DFT results

According to the RPA on a reaction (on r2SCAN's orbitals), Al4Ge3SiSe4 (space group Pm) has an energy cost of releasing solid selenium (RPA) of 1.96 eV per Se atom.